La3Fe2O3P2 (space group I4/mmm), applied [100]–[001] shear of +4.5%
functional: TM
calculated energy band gap: 0.00 eV

ScGe2SbTe5 (space group P3m1), +2% biaxial strain parallel to (0001), zero out-of-plane strain
functional: mBEEF
calculated energy band gap: 0.48 eV

TlGaF6 (space group R-3), +3% biaxial strain parallel to (0001), zero out-of-plane strain
functional: r²SCAN
calculated energy band gap: 3.50 eV

CdTa2Mo (space group P4/mmm), in the unit cell of CdZr2Mo
functional: MS-B86bl
calculated energy band gap: 0.00 eV